First-principles data

r2SCAN gives ScOF in Fddd a magnetic moment of 0.00 μB/atom.